Crystal; Space group; System; Method; Energy relative to the Amm2 ordering with 100% unlike pairs [meV atom⁻¹]
V2CrRh5; Amm2; Amm2 order with 50% unlike pairs; PET-OMat-S (machine-learned potential); 31.63